First-principles data

We ran B2GP-PLYP-D3(BJ)//ωB97X-D3(BJ) on dissociative attachment (e + InS → In + S⁻, gas phase) (remark: not checked against measurements) and found that its reaction threshold energy from thermochemistry at 0 K is 1.03 eV. We ran scalar-relativistic PBE0 on a neutral Cs atom interacting with a neutral W atom in vacuum (lowest state found, impact parameter b = 0, vs. E$_{cm}$) (remark: not checked against measurements) and found that its apsis of the collision at 300 eV is 1.017 Å, its apsis of the collision at 1000 eV is 0.758 Å and its apsis of the collision at 3000 eV is 0.558 Å. We ran r2SCAN+rVV10 on t-KNbO$_3$(001) (space group P4mm) between Ru-terminated RuAl(001) electrodes in short circuit (monodomain ferroelectric of 17 cation planes with KO terminations, CsCl-type RuAl epitaxially strained to it, atomically sharp interfaces) (remark: not checked against measurements; the electrode is strained by up to 5.8%) and found that its out-of-plane strain at the film centre with respect to bulk constrained to the same in-plane lattice is -0.4 %. We ran transition-state theory on optB88-vdW//r2SCAN+rVV10 (no better than guessing on published processes) on the initial uptake of bis(cyclopentadienyl)dihydridomolybdenum after the inhibitor (dimethylamino)trimethylsilane (100 Pa; a layer with a one-molecule gap in each cell wherever it stays) on bare TiN(100) versus amorphous SiO2 with 4.1 OH per nm² (precursor at 10 Pa) (remark: r2SCAN+rVV10 missed its lab check on sticking probabilities; first steps on ideal surfaces, not a film's selectivity; one patch of a glass that a learned potential made; the slab has a lower form; this approach missed its lab check on selectivity; uptake on SiO2 is rough; uptake on TiN(100) may be too high) and found that its log10 of the uptake rate ratio, TiN(100) versus SiO$_2$, 150 °C is 21.8 and its log10 of the uptake rate ratio, TiN(100) versus SiO$_2$, 250 °C is 18.5. We ran transition-state theory on RPBE with r2SCAN+rVV10's prefactor on an adsorbed Mo monomer on Cu(110) stretched biaxially by 3% (remark: not checked against measurements; the adatom is metastable, as it's lower once it enters or rearranges the surface) and found that its rate constant k$_{hop}$(25 °C) per path, second easiest direction is 9.9e-09 s⁻¹, its rate constant k$_{hop}$(100 °C) per path, second easiest direction is 0.00013 s⁻¹, its rate constant k$_{hop}$(250 °C) per path, second easiest direction is 6.0 s⁻¹ and its rate constant k$_{hop}$(400 °C) per path, second easiest direction is 2400 s⁻¹. We ran harmonic transition-state theory on r2SCAN+rVV10//rev-vdW-DF2 on the reaction cyclo[C(CH3)N(CH3)SiN(CH3)]* → SiN(C(CH3)(NCH3))(CH3)* on Ir(111) (remark: the same calculation in rev-vdW-DF2 missed its lab check on barriers) and found that its log10 k$_{fwd}$ (s⁻¹) at 200 °C is 5.9, its log10 k$_{fwd}$ (s⁻¹) at 300 °C is 7.1, its log10 k$_{fwd}$ (s⁻¹) at 400 °C is 8.0 and its lg(k$_{rev}$/s⁻¹) at 300 °C is 4.7. We ran RPBE ΔSCF on r2SCAN+rVV10 geometries on a C atom (in C2H6ClSi; bonded to 3 H and Si; one of 2 alike) of reacted SiMe2Cl2 (split into C2H6ClSi (on O and Ru) and Cl (on Ru)) on O(2×2)/Ru(0001) surface with hcp-site O at 1/4 ML coverage (adsorbate coverage of 0.99 per nm²) (remark: its lab check passed, but had no case like this; other products may be lower; the hole is probably overscreened in this small cell) and found that its Fermi-referenced C 1s XPS binding energy calibrated to a single measured peak is 284.54 eV. When adsorbed NH$_2$N on Rh(211) is calculated with optB88-vdW//rev-vdW-DF2 (remark: the same calculation in rev-vdW-DF2 missed its lab check), the formation energy relative to NH$_3$(g) and H$_2$(g) is 0.85 eV. We ran a collision-limit estimate on PBE0-D3(BJ) on the gas-phase reaction Si(nPr)(OMe)3 → Si(nPr)(OMe)2 + OMe (remark: not checked against measurements) and found that its log10 of the upper limit to the high-pressure-limit rate constant (s⁻¹) at 200 °C is -33.3, its log10 of the upper limit to the high-pressure-limit rate constant (s⁻¹) at 300 °C is -24.1 and its log10 of the upper limit to the high-pressure-limit rate constant (s⁻¹) at 400 °C is -17.6. We ran PBE0-D3(BJ) on the gas-phase reaction PCl2(OSiMe3) → PCl2 + OSiMe3 (remark: not checked against measurements) and found that its reaction enthalpy for bond cleavage at 298 K is 411.4 kJ mol⁻¹ and its ΔrS(298 K, 1 bar) is 187 J/(mol K). When one Ir atom on suspended single-layer 1H-WSe$_2$ with a pair of neighbouring V_Se in the upper face is calculated with r2SCAN+rVV10 (remark: not checked against measurements; from below, a trap on the path costs more to leave), the permeation barrier through the sheet from the upper side, relative to the adsorption site where the atom lands is 3.65 eV and the through-layer migration barrier for an atom landing on the lower face, relative to its landing site is 0.10 eV. When thermal ALD of RhSi on Si-terminated MnP-type RhSi(011) (b < a < c) using RhCl3 followed by SiH2Cl2 (doses: 10 Pa for 2 s then 100 Pa for 10 s, with 5 s purges) is calculated with a mean-field microkinetic model on RPBE//rev-vdW-DF2 (worse than guessing on published processes) (remark: this model missed its lab check; growth from the precursor alone may be false; some by-products' volatility is assumed; saturation is unsure, as dense layers rebuild the surface; unlimited, CVD-like growth from an endless supply of gas, off the film's composition), the net Rh GPC at 100 °C is 3.7 atoms/nm², the net Si GPC at 100 °C is 0.00 atoms/nm², the net Rh GPC at 200 °C is 830 atoms/nm², the net Si GPC at 200 °C is 0.29 atoms/nm², the net Rh GPC at 300 °C is 10000 atoms/nm² and the net Si GPC at 300 °C is 3.7 atoms/nm². When As dopant at an C lattice site, 1/2⟨110⟩{001} Lomer edge dislocation, in C [Fd$\bar{3}$m, No. 227] (Burgers vector 1/2⟨110⟩, line along ⟨110⟩, glide plane (001), core structure: 5/7 ring, one defect per 10.1 Å of line) is calculated with DFT (r2SCAN) (remark: the crystal between the cell's cores is strongly sheared), the nearest-neighbour distance of As in the bulk, charge state +1 is 1.76 Å and the net charge on the arsenic atom from Löwdin population analysis, for the bulk defect with total charge +1 is 1.35 e. We ran RPBE//rev-vdW-DF2 on adsorbed HCO on Ni(111) (remark: the same calculation in rev-vdW-DF2 missed its lab check) and found that its E$_{form}$ (ref. CH$_4$(g), H$_2$O(g), H$_2$(g)) is 2.17 eV. When TiO$_2$:Ba,Ta (rutile, 1 Ba_Ti + 2 Ta_Ti in 16 f.u.) (energetically most favorable arrangement found, no external stress, P1 space group, axes of the rutile parent cell with a ≤ b, single-domain fixed-cell response at 0 K) is calculated with DFT (PBEsol) (remark: the same calculation in r2SCAN+rVV10 missed its lab check; the rutile cell is partly reconstructed; the rutile cell can't hold a distortion that may lower it; the cell is polar, so this may be a frozen ferroelectric's response; undoped rutile TiO2 comes out much too soft), the dielectric constant along c between fields of ±1 MV/cm is 154, the polarization change ΔP from 0 to 1 MV/cm along the stiffer of the ±c directions is 12.96 μC/cm2, the energy-storage density W at E = 1 MV/cm (E ∥ c, stiffer polarity) is 6.16 J/cm³, the P(1 MV/cm) − P(0) along c in the softer sense is 14.17 μC/cm2 and the ESD at 1 MV/cm (along c, softer polarity) is 7.05 J/cm³. When the reaction Ta(HI)N* → TaN* + HI* on N-terminated ε-TaN(10-11) is calculated with harmonic transition-state theory on rev-vdW-DF2 (remark: this method missed its lab check on barriers; the saddle is mainly another motion than the bond's breaking; further bonds break past the saddle), the log10 k$_{fwd}$ (s⁻¹) at 200 °C is 9.3, the log10 k$_{fwd}$ (s⁻¹) at 300 °C is 9.9, the log10 k$_{fwd}$ (s⁻¹) at 400 °C is 10.4 and the log10 of the reverse rate constant in s⁻¹ at 300 °C, per site at unit coverages is 7.1.